First-principles data

formula, space group, system, method, workfunction [eV]
Sc2Pd3Sn2, #160, "(11-20) facet, 11.3 Å film", LDA, 3.90